1. hexagonal scandium silicide Sc5Si3 (space group P6_3/mcm), Sn at the Sc position (15-fold site), site fraction 1/20: DFT (PBEsol) substitution energy E_sub 1.07 eV
2. hexagonal NbMoCN (space group P-6m2), Mn at the Mo position, site fraction 1/8: PET-OMat-S (machine-learned potential) substitution energy E_sub 0.70 eV